Computed values

compound; symmetry; case; method; remark; result
wurtzite ZnO; P63mc; Cu on Zn's site next to a vacancy of Zn, charge +1, spin 2, about C1 symmetry, nucleus: Cu with 4 O at 1.82 to 1.94 Å, part of the defect and with the most spin; DD-PBE0 on HSE06 geometries; "not checked against measurements; the ground state is unsure; sensitive to the k-mesh; rough, as it's sensitive to the k-mesh"; e²Qq/h for ⁶³Cu 60.3 MHz
amorphous In-Ga-Zn oxide (In:Ga:Zn = 1:1:2); -; "Ga atom (bonded to 4 O; 3.75 Å from the defect) at interstitial H (charge -1; as H on metal; nearest metals Zn at 1.7 Å, In at 1.9 Å, Zn at 3.2 Å, Ga at 3.3 Å and Ga at 3.3 Å)"; HSE06 on r2SCAN geometries; "such values missed their lab check; a learned potential made the glass; usually not the lowest form at this charge"; NQCC C_Q for Ga-71 13.8 MHz
an isolated pair of neutral Ag and I atoms; -; lowest electronic state found, classical scattering by the repulsive part of the potential, I striking Ag at rest, by laboratory energy; scalar-relativistic r2SCAN; not checked against measurements; "nuclear stopping cross-section S_n(E) at E = 218 eV 581 eV Å²; nuclear stopping cross-section S_n(E) at E = 653 eV 1160 eV Å²; nuclear stopping cross-section S_n(E) at E = 2176 eV 2200 eV Å²; nuclear stopping cross-section S_n(E) at E = 6529 eV 3570 eV Å²"
atomic Si adsorbate/Rh(111) system; -; -; optB88-vdW//rev-vdW-DF2; the same calculation in rev-vdW-DF2 missed its lab check; ΔE_form (ref. SiH4(g) and H2(g)) -1.37 eV
interstitial H near the interface of amorphous Al2O3 on amorphous InGa3Zn2O8; -; 2.4 Å into the amorphous Al2O3 from interface 2, bonded to 1 O at charge +1, bonded to 2 Al at charge -1; hybrid DFT (HSE06); "one site in one model; shallow levels aren't counted"; stable charge state across the a-InGa3Zn2O8 band gap 1 e
elementary step Ti(CH3)Cl3* + AlH2* → Ti(CH3)Cl2* + AlH2Cl* on the Al-terminated (110) surface of γ-TiAl; -; -; rev-vdW-DF2; -; "TS Ti···Cl distance (bond cleavage) 3.50 Å; Cl···Al distance in the TS geometry (bond making) 2.31 Å; magnitude of the TS imaginary frequency with the slab atoms held fixed 65 cm^-1; net QTAIM charge on the adsorbate in the transition state -2.11 e; ΔZPE‡ (forward) -0.01 eV"
an interstitial O2 molecule in amorphous In-Ga oxide (In:Ga = 1:1); -; at a site beside a void where it rests at charge 0 as a triplet O2 molecule, with O bonded to no metal, and O bonded to no metal, Fermi level at the conduction band minimum, against O2 gas; HISS; "a learned potential made the glass; not checked against measurements, and a related check on crystals missed; without dispersion; one site in one model"; "E_form, charge state 0 1.23 eV; E_form, charge state -1 0.17 eV; E_form, charge state -2 -0.70 eV"
flat, clean (110) facet of CsCl-structured RuSi; -; slab cell with in-plane area A = 96 Å^2; DFT (r2SCAN); not checked against measurements; "k∥-conserving fraction of electron reflection 1; R_inter (fraction of electrons reflected into another band) 0.15"
amorphous In-Zn oxide (In:Zn = 1:2); -; "Zn atom (neighbours O at 2.00, 2.02, 2.16, 2.25 and 2.25 Å; H at 1.77 Å; nearest metal Zn at 2.88 Å; 1.77 Å from the defect) at an O vacancy holding two H (charge +1; as two H on metals; the missing O was bonded to 2 In and 2 Zn; nearest metals Zn at 1.9 Å, In at 2.1 Å, In at 2.3 Å, Zn at 3.0 Å and Zn at 3.4 Å)"; DFT (r2SCAN); "a learned potential made the glass; this form is never the stable one in HSE06"; "N_s↑ − N_s↓ in the atom's PAW sphere -0.004 electrons; α minus β p-electron population in the atom's PAW sphere 0.003 electrons; atomic d spin population ρ_d within the PAW radius 0.061 electrons"
Ti5Si3; P63/mcm; off-center N on Ti's site, the 4d Ti site; DFT (r2SCAN); -; "relaxation volume in a 192-site supercell -1.3 Å3; nearest defect atom–Si distance 1.77 Å; off-center displacement of the N defect atom 1.38 Å"
single Ru atom inserted into an amorphous SiCN:H network with 39 at.% H; -; in charge state +1, E_F = (E_VBM + E_CBM)/2, averaged over the most favourable site per cell; DFT (r2SCAN); "not checked against measurements; the glass is a bond-switching model; the glass settled further in some cells"; "solution energy referenced to bulk Ru 3.25 eV; solution energy (atomic Ru reference) -3.03 eV"
atomic N adsorbate/Co(0001) system; -; -; rev-vdW-DF2; this method missed its lab check; ΔE_form (ref. NH3(g) and H2(g)) 0.26 eV
gaseous In(CH2Ph)Cl2⁻; -; doublet, anion of: (benzyl)dichloroindium; ωB97X-D3(BJ); -; "q_Hirshfeld(In) 0.24 e; Hirshfeld charge on the benzyl ligand -0.37 e; lowest Hirshfeld partial charge on any Cl atom -0.45 e; highest q_Hirshfeld among the Cl atoms -0.43 e; Hirshfeld spin population on the In atom 0.67; Hirshfeld spin population on the benzyl ligand 0.18"
thermal ALD of Ir on Ir(111) from IrCl(CO)3, then O2, then CH3OH; -; doses: 10 Pa for 2 s then 100 Pa for 10 s then 100 Pa for 10 s, with 5 s purges; a mean-field microkinetic model on r2SCAN+rVV10//rev-vdW-DF2 (worse than guessing on published processes); "this model missed its lab check; the model has no sink for the precursor's carbon, so any that stays limits growth; unlimited, CVD-like growth from an endless supply of gas, with solid C favoured"; net growth per cycle of iridium at a deposition temperature of 400 °C 150 atoms/nm²
otherwise clean Si(001)-2×1; -; "reaction GaCH3* → Ga* + CH3* (decomposition of an adsorbed fragment; the group's CH3 moves to a surface Si atom that is two bonds from its site) bridging the two atoms of one dimer (Si and Si), 2.36 nm² cell"; rev-vdW-DF2//r2SCAN+rVV10; "not checked against measurements; the initial surface has a lower form; the surface rearranged as it relaxed"; net energy change on reaction, ΔE -1.32 eV
the reaction Ru(CH2CHCHCH2)(PhEt)(g) + 4 CH3OH(g) → Ru(s) + 3 CH3CH2CHCH2(g) + 4 HCHO(g); -; PhEt: ethylbenzene; rev-vdW-DF2; this method missed its lab check, putting depositions too far uphill; "ZPE-uncorrected reaction energy (electronic energies only) 1.98 eV; free energy change of the reaction at 200 °C, 1 bar of each gas -0.21 eV; free energy change of the reaction at 300 °C, 1 bar of each gas -0.59 eV; free energy change of the reaction at 400 °C, 1 bar of each gas -0.97 eV"